## baddeleyite-type HfO2, Y_Hf-Li_i associate, charge -1, spin 1/2, about C1 symmetry, nucleus: Hf with 7 O at 2.05 to 2.26 Å, 5.62 Å from the atom with the most spin
HSE06 results
remark: hardly checked against measurements for such a metal; this charge is never the stable one; the orbital term is left out, and may be large; the isotropic part lacks core polarization
A_iso(¹⁷⁷Hf): 17.6 MHz
axial part (A∥ − A_iso)/2 of the ¹⁷⁷Hf hyperfine tensor: -0.44 MHz

## diamond-cubic Ge (Fd-3m) with 3.12% of its atoms replaced by O (1.4×10²¹ cm⁻³), periodic array of neutral dopants, at the undoped r2SCAN lattice, site symmetry mm2, no spin-orbit coupling, conduction band edge taken at L
LAK on r2SCAN geometries results
remark: not checked against measurements; the host is distorted throughout the cell; another form is close in energy, and other methods may prefer it; its carriers are neither clearly free nor bound
ΔEC on doping (host-core aligned): 0.086 eV
conduction-band-edge spectral weight after doping: 75 %
fraction of the conduction band edge state on oxygen: 1.0 %

## bare Ru(0001) surface, C atom (bonded to 3 H and Hf, and to 2 Ru of the surface) of intact adsorbed HfCp2Me2, adsorbed at a surface density of 0.99 × 10¹⁴ per cm²
r2SCAN on r2SCAN+rVV10 geometries results
remark: partly dissociated, with a bond stretched by over 18%
ground-state Bader charge of C: -0.38 e
Bader atomic charge q(C) in the core-hole final state, hole charge counted: -1.13 e
Bader electrons gained by the adsorbate upon core-hole creation (overestimates the charge transfer): 0.79

## clean p(2×2)-reconstructed Si(100) surface with asymmetric (buckled) dimers after uptake of 13.5 S atoms/nm², in-plane supercell area: 1.18 nm2
RPBE//r2SCAN+rVV10 results
remark: a rebuilt layer, which a real surface needn't reach; r2SCAN+rVV10 missed its lab check on level shifts
vacuum level offset between the modified and unmodified surfaces (modified minus unmodified), referenced to the bulk-like region of the slab: 0.32 eV

## β-SiC, Ru_Si, spin-polarized, total moment 1 μB at charge state +1 and 0 μB at charge state 0
DD-r2SCAN results
(+/0) CTL above the VBM: 0.97 eV
(+/0) CTL below the CBM: 1.63 eV

## first transition state in the aqueous cleavage of the Hf-O bond of Hf(OH)3-OHf(OH)3 (a cluster model of HfO2) by acetic acid, 3 further explicit waters, etchant at 1 mol/L, a path on which the metal first binds the new group; at this point: Hf-O forms
B3LYP-D4/C-PCM results
magnitude of the unstable-mode frequency: 90 cm-1

## ZB GaAs, Bi_Ga, charge 0, atom: As with 3 Ga at 2.42 to 2.43 Å and 1 Bi at 2.79 Å, 2.8 Å from the defect
HSE06 ΔSCF on r2SCAN geometries results
remark: such values missed their lab check; one k-point can split like atoms by about 0.3 eV
As 3d binding energy shift with respect to the pristine bulk: -0.40 eV

## one P atom on suspended single-layer hexagonal BN containing a one-ring (six-atom) vacancy with 6 edge atoms each passivated by a single H
RPBE-D3(0) on r2SCAN+rVV10 geometries results
remark: barely checked against measurements; a lower state that displaces an atom of the sheet isn't counted
binding energy at the most stable site (relative to the free atom, positive if bound): 0.45 eV
change in adsorption energy from the pristine sheet to the deepest site, negative if more strongly bound: -0.31 eV

## gaseous ZrCl4(CO), name: carbonyltetrachlorozirconium
G0W0@ωB97X-D3(BJ)//ωB97X-D3(BJ) results
remark: not checked against measurements
binding energy of occupied level 7 counted down from the HOMO, degenerate levels counted once: 13.3 eV
binding energy of occupied level 8 counted down from the HOMO, degenerate levels counted once: 13.6 eV
binding energy of occupied level 9 counted down from the HOMO, degenerate levels counted once: 16.4 eV
binding energy of occupied level 10 counted down from the HOMO, degenerate levels counted once: 18.1 eV
binding energy of occupied level 11 counted down from the HOMO, degenerate levels counted once: 20.9 eV
binding energy of occupied level 12 counted down from the HOMO, degenerate levels counted once: 24.6 eV

## ferroelectric LiTaO3 (R3c), Ba on Ta's site
DD-RSH-CAM results
(3+/+) CTL above the VBM: 2.40 eV
(3+/+) CTL below the CBM: 4.14 eV
(+/-) CTL above the VBM: 2.50 eV
(+/-) CTL below the CBM: 4.04 eV
(-/3-) CTL above the VBM: 3.08 eV
(-/3-) CTL below the CBM: 3.47 eV

## clean (010) facet of β-Ga2O3, top Ga atom (originally bonded to 3 O) carrying 1 dmae (the surface has 1 H on its O atoms; dmae = 2-dimethylaminoethoxide), in-plane supercell area: 1.37 nm2
r2SCAN+rVV10 results
remark: the surface is metastable, as it has a lower form
Bader charge of the Ga atom: 1.89 e
total net charge on the ligands (Bader): -0.49 e
outward atomic displacement of Ga: 0.28 Å
shortest bond length between the Ga atom and the surface: 1.81 Å
remaining surface coordination of the Ga atom, ligands excluded: 2

## a-InGaZnO (In:Ga:Zn = 3:1:2), O atom (bonded to 4 In; 2.72 Å from the defect) at interstitial H (charge -1; as H on metal; nearest metals Zn at 1.7 Å, In at 1.8 Å, In at 2.8 Å, In at 2.8 Å and Ga at 3.4 Å)
LAK on r2SCAN geometries results
remark: such values missed their lab check; a learned potential made the glass; usually not the lowest form at this charge
electric quadrupole coupling constant C_Q of the O-17 nucleus: 3.53 MHz

## amorphous gallium zinc oxide with an atomic Ga:Zn ratio of 1:2, Zn atom (bonded to 4 O; 1.77 Å from the defect) at an O vacancy (charge +2; the missing O was bonded to 3 Zn; nearest metals Zn at 1.8 Å, Zn at 1.9 Å, Ga at 3.0 Å, Ga at 3.1 Å and Ga at 3.2 Å)
LAK on r2SCAN geometries results
remark: such values missed their lab check; a learned potential made the glass; includes a lasting rearrangement of the glass
⁶⁷Zn quadrupolar coupling constant C_Q: 27.7 MHz

## W (Pm-3n), Pd diffusion by exchange with a vacancy, W-site substitutional–vacancy pair, vacancy also on the W site
PBEsol on r2SCAN geometries results
remark: not checked against measurements
3D migration barrier: 3.21 eV
highest saddle-point energy for solute jumps, relative to the most stable solute–vacancy pair: 2.46 eV
Eb(solute–vacancy), with Eb > 0 for attraction: 0.28 eV

## single Ni adatom at an A step (with a square microfacet) of Pt(111)
PBEsol results
distance to the closest Pt atom at the foot of the step: 2.44 Å
Bader partial charge at the base of the step: 0.38 e
Hirshfeld spin moment, absolute value, at the step's foot: 0.85 μ_B

## rutile TiO2 (P42/mnm), Au on Ti's site, net spin 0 μB at charge +1 and 1 μB at charge 0
HISS results
remark: one charge is never the lowest (negative U); depends on the cell's size; the host also self-traps holes; a lower state was found; such values missed their lab check
vertical emission energy for radiative capture of a hole by the defect in charge state 0: 0.96 eV
E_opt (vertical), hole photoionization to the valence band from charge +1: 3.41 eV

## amorphous indium zinc oxide with an atomic In:Zn ratio of 1:2, Zn atom (neighbours O at 1.99, 2.05, 2.06 and 2.07 Å; H at 1.82 Å; nearest metal Zn at 2.89 Å; 1.82 Å from the defect) at interstitial H (charge -1; as H on metal; nearest metals Zn at 1.8 Å, In at 2.0 Å, Zn at 2.8 Å, Zn at 3.0 Å and In at 3.0 Å)
HSE06 ΔSCF on r2SCAN geometries results
remark: not checked against measurements; a learned potential made the glass; usually not the lowest form at this charge; without the cell's charged background, about 0.2 eV higher per unit of positive charge
EB(Zn 2p) − ⟨EB(Zn 2p, defect-free film)⟩: -0.29 eV

## amorphous indium zinc oxide with an atomic In:Zn ratio of 1:1, In atom (bonded to 5 O; to 6 O without the defect; 3.23 Å from the defect) at interstitial H (charge +1; as a hydroxyl; nearest metals In at 2.6 Å, In at 2.7 Å, In at 2.8 Å, Zn at 3.0 Å and In at 3.1 Å)
r2SCAN results
remark: such values missed their lab check, which had only other elements; a learned potential made the glass
¹¹⁵In quadrupolar coupling constant C_Q: -367 MHz
electric field gradient asymmetry parameter: 0.70

## sapphire (Al2O3), Te_O, spin-polarized, total moment 0 μB at charge state 0 and 1 μB at charge state -1
HSE06 results
remark: one charge is never the lowest (negative U)
(0/-) CTL above the VBM: 7.97 eV
(0/-) CTL below the CBM: 0.15 eV

## amorphous indium gallium oxide with an atomic In:Ga ratio of 1:1, Ga atom (neighbours O at 1.86, 1.89, 1.97 and 2.16 Å; H at 1.65 Å; nearest metal In at 2.90 Å; 1.65 Å from the defect) at an O vacancy holding two H (charge 0; as two H on metals; the missing O was bonded to 2 In and 2 Ga; nearest metals Ga at 2.2 Å, Ga at 2.2 Å, In at 2.3 Å, In at 2.8 Å and In at 3.4 Å)
LAK on r2SCAN geometries results
remark: such values missed their lab check; a learned potential made the glass
gallium-71 quadrupolar coupling C_Q: -23.5 MHz
electric field gradient asymmetry parameter: 0.71

## Al(CH3)3* ⟶ Al(CH3)2* + CH3* on Al/Sc-terminated Al3Sc(111) with a prior CH3 areal density of 8.6 per nm², periodic surface cell of 1.16 square nanometres
r2SCAN+rVV10//rev-vdW-DF2 results
remark: the same calculation in rev-vdW-DF2 missed its lab check on clean surfaces' barriers; the barrier may be too high, as the path starts above the reactants' lowest state; it binds differently on the clean surface
coverage-induced shift of the transition-state energy from its clean-surface value, both relative to the gas phase: 2.31 eV

## amorphous indium gallium oxide with an atomic In:Ga ratio of 1:5, O atom (bonded to 3 Ga; 3.28 Å from the defect) at interstitial H (charge +1; as a hydroxyl; nearest metals Ga at 2.3 Å, Ga at 2.6 Å, Ga at 2.8 Å, Ga at 2.8 Å and Ga at 2.8 Å)
r2SCAN results
remark: such values missed their lab check; a learned potential made the glass
electric quadrupole coupling constant C_Q of the O-17 nucleus: 3.77 MHz
electric field gradient asymmetry parameter: 0.84

## O vacancy with 2 N in place of 2 O beside it near the interface of amorphous Al2O3 on β-Ga2O3(-201), 1.1 Å inside β-phase Ga2O3 from interface #1
r2SCAN results
remark: one site in one model; a metastable level in HSE06; involves a charge at which two N have bonded as N2 or its anion; the defect moves or rebonds away from this site; includes a wider rearrangement of the stack; the same calculation in HSE06 missed its lab check
E(+6/+5) − EV(β-Ga2O3): 1.03 eV
E(+5/+4) − EV(β-Ga2O3): 0.77 eV
E(+4/+3) − EV(β-Ga2O3): 1.16 eV

## Ni (Fm-3m), freestanding 1.8 nm thick membrane with (111) surface orientation, made, 9-layer slab
r2SCAN on rescaled PBEsol geometries results
g(EF), electronic density of states per atom at the Fermi level: 1.06 states/(eV atom)